Calculated properties

r2SCAN+rVV10//rev-vdW-DF2 gives the TiSi(210) surface reaction CH4* → CH3* + H* (Si-terminated slab, cell edges b < c < a) (remark: not checked against measurements) a ΔrE for separately adsorbed species of 0.43 eV.
rev-vdW-DF2//r2SCAN+rVV10 predicts that the reaction Hf(NMe2)4 → Hf(NMe2)3* + NMe2* (Hf(NMe2)4 = tetrakis(dimethylamido)hafnium) at a full inhibitor layer of C6H6 (bound by C6H6 → C6H6*; 2.5 per nm²) on clean (0001) facet of Ru (slab cell with a surface area of 1.57 nm²) (remark: not checked against measurements; the inhibitors move aside, over an unknown barrier) has a reaction energy to the adsorbed products, relative to the separated reactants of 0.68 eV.
optB88-vdW//r2SCAN+rVV10 predicts that the reaction [C4H9O3P]H* + HfCl4 → [C4H9O3P]HfCl3* + HCl at a full inhibitor layer of butylphosphonic acid (bound by BuPO3H2 + OH* → PC4H10O3* + H2O; 5.6 per nm²), less one molecule per cell, on Cu2O(100) with 5.6 bridging OH per nm² (a model of copper's native oxide) (1.43 nm² cell) (remark: not checked against measurements; a chelated product may be lower; the reference layer relaxed to a lower form) has a reaction energy to the fully separated products, referenced to the separated reactants of 0.79 eV.
optB88-vdW//rev-vdW-DF2 gives cyclo[C(CH2CH3)(O)CHCHCHCH](ads) → CH3CH2C(O)CHCHCHCH(ads) on Mo(110) (remark: not checked against measurements) a ΔrE for separately adsorbed species of -0.38 eV.
rev-vdW-DF2//r2SCAN+rVV10 predicts that the reaction O-H* + MoO2Cl2 → O-MoO2Cl* + HCl at a full inhibitor layer of (dimethylamino)trimethylsilane (bound by SiMe3(NMe2) + H* → SiC3H9* + C2H7N; 2.7 per nm²) on amorphous WO3 surface bearing 4.1 OH groups per square nanometer, a model of the native oxide on W metal (slab cell with a surface area of 1.46 nm²) (remark: not checked against measurements; one patch of a glass that a learned potential made) has a reaction energy to the fully separated products, referenced to the separated reactants of 1.70 eV.
optB88-vdW//r2SCAN+rVV10 predicts that the reaction PH2(tBu) → C4H10P* + H* (by P-H scission, with the H going to the surface's O, opening one of the surface's Si-O bonds; PH2(tBu) = (tert-butyl)phosphine) on dried amorphous SiO2, with strained, exposed Si and 1.4 free OH per nm² (1.45 nm² cell) (remark: not checked against measurements; one patch of a glass that a learned potential made; the slab has a lower form) has a reaction energy to the adsorbed products, relative to the separated reactants of -1.46 eV.
optB88-vdW//rev-vdW-DF2 gives the elementary step Al(CH3)* + * → Al* + CH3* on RhAl(110) (Al/Rh termination) (remark: this method puts whole depositions too far uphill) a ΔrE for separately adsorbed species of 0.97 eV.
RPBE//rev-vdW-DF2 gives the reaction HCOOH* → HCOO* + H* on Ir(111) (remark: not checked against measurements) a ΔrE for separately adsorbed species of -0.43 eV.
optB88-vdW//rev-vdW-DF2 gives the reaction TiBr4* + SiCl3* → TiBr3* + SiBrCl3* on Si/Ti-terminated C54-TiSi2(131) (axes a < b < c) (remark: this method puts whole depositions too far uphill) a ΔrE for separately adsorbed species of 1.53 eV.
optB88-vdW//rev-vdW-DF2 gives the reaction cyclo[CH(SiI)CHCHCHCH]* → (Cp)* + SiI* on Si-terminated PtSi(011) (axes b < a < c) (remark: not checked against measurements) a ΔrE for separately adsorbed species of 0.41 eV.
optB88-vdW//rev-vdW-DF2 predicts that hydrogen transfer from adsorbed CHOH to the Si-terminated (10-11) surface of hexagonal MoSi2 to form adsorbed HCO (remark: not checked against measurements) has a ΔrE for separately adsorbed species of -0.90 eV.
rev-vdW-DF2 predicts that the reaction SiH2Cl2* → SiHCl2* + H* on Si-terminated CoSi2(111) precovered with 6.3 CH2CHCH2 per nm² (1.12 nm² cell) (remark: not checked against measurements; the surface itself rearranges; an adsorbed state may be short-lived; the search may have missed a lower arrangement of the layer) has a ΔrE for separately adsorbed species of 1.37 eV.
r2SCAN on r2SCAN+rVV10 geometries predicts that the reaction Si-O + H2O → Si-OH + H-O of one molecule with one Si-O bond in amorphous SiOCN containing 11 atomic percent hydrogen (modeled as Si40O40N18C10H14) (one bond chosen as representative, 1.62 Å long, coordination 3 O + 1 N at the attacked Si and 2 Si at the leaving O, angle at that O 120°) (remark: the same calculation in r2SCAN+rVV10 missed its lab check on reaction energies; the glass is a bond-switching model; the attacked bond doesn't fully break) has an E(product) − E(empty glass) − E(free molecule) of 1.16 eV.
rev-vdW-DF2 gives the elementary step AlI3* + NiCl2* → AlClI3* + NiCl* on Al/Ni-terminated NiAl(110) (remark: this method puts whole depositions too far uphill; an adsorbate has partly split) a ΔrE for separately adsorbed species of -0.33 eV.
r2SCAN+rVV10//rev-vdW-DF2 gives H atom transfer from adsorbed Si3H8 to the Si-terminated Mo3Si(110) surface, leaving SiH3SiHSiH3* (remark: not checked against measurements; an adsorbate has partly split) a ΔrE for separately adsorbed species of -0.28 eV.
rev-vdW-DF2 predicts that the reaction RhCp(CO)2* → Rh(CO)2* + (Cp)* on Rh(111) (remark: this method puts whole depositions too far uphill) has a ΔrE for separately adsorbed species of -0.84 eV.
r2SCAN+rVV10//rev-vdW-DF2 gives the reaction HF* → F* + H* on Ni/Si-terminated NiSi(010) (axes b < a < c) (remark: not checked against measurements) a ΔrE for separately adsorbed species of -2.12 eV.
optB88-vdW//r2SCAN+rVV10 gives the reaction [C2H4O]H* + HfCl4 → [C2H4O]HfCl3* + HCl at a full inhibitor layer of ethanol (bound by EtOH → C2H5O* + ½ H2; 4.2 per nm²) on clean (111) facet of Pt (slab cell with a surface area of 1.67 nm²) (remark: not checked against measurements; the reference layer relaxed to a lower form) a reaction energy to the fully separated products, referenced to the separated reactants of -0.25 eV.
HSE06-D3(BJ)//r2SCAN+rVV10 predicts that the reaction Si2H5* + H* → SiH2* + SiH4(g) (elimination from an adsorbed fragment; the group's SiH3 leaves with the other site's H, and its Si atom bonds to that site) at two bonded surface atoms (Si-Si2H5 and Si-H) on otherwise H-terminated Si(110) (lateral cell size 1.25 nm²) (remark: not checked against measurements) has a reaction energy ΔE with the products at infinite separation of 1.81 eV, a reaction energy (to the adsorbed products, before desorption) of 1.58 eV and an E_des of the gas-phase product of 0.23 eV.
r2SCAN+rVV10 predicts that the reaction Ti-O + NH3 → Ti-NH2 + H-O of one molecule with one Ti-O bond in vitreous TiO2 (for one representative 1.92 Å Ti–O bond, attacked Ti coordinated by 6 O, leaving O by 3 Ti, at 97° and 155° to the breaking bond) (remark: this method missed its lab check on reaction energies; a learned potential made the glass; other bonds change too; the search is unsure in glasses with a metal; the attacked bond doesn't fully break) has an E(product) − E(empty glass) − E(free molecule) of 1.11 eV.
rev-vdW-DF2 gives the reaction Ni(acac)* → Ni(CH3C(O)CHC(CH2)O)* + H* on Si-terminated NiSi2(111) (acac: acetylacetonate) (remark: this method puts whole depositions too far uphill) a ΔrE for separately adsorbed species of -0.06 eV.
optB88-vdW//rev-vdW-DF2 predicts that the elementary step Ta(NH)Br2* → Ta(HBr)NBr* on the N termination of ε-TaN(10-11) (remark: this method puts whole depositions too far uphill) has a ΔrE for separately adsorbed species of 2.27 eV.
rev-vdW-DF2 gives the reaction Al(CH3CH(CH2)CH3)* + H* → Al* + CH3CH(CH3)CH3* on Al-terminated Al3Ta(110) (remark: this method puts whole depositions too far uphill) a ΔrE for separately adsorbed species of -0.65 eV.
RPBE//r2SCAN+rVV10 gives the reaction Br* + H* → HBr(g) (recombinative desorption) at two neighbouring top atoms (Si-Br and Si-H) on (0001) surface of 4H-SiC with H adsorbed on the remaining sites (lateral cell size 0.98 nm²) (remark: not checked against measurements) a reaction energy ΔE with the products at infinite separation of 3.43 eV.